Simulation summary

At the rVV10 level, At2CLu2 in P-3m1 shows a formation energy from the elements of -0.89 eV per atom.

At the HSE06 level, GaF3 in R-3m shows a calculated E_gap of 6.99 eV. Experiment gives GaF3 (rhombohedral, R-3c) a band gap of 9.6 eV.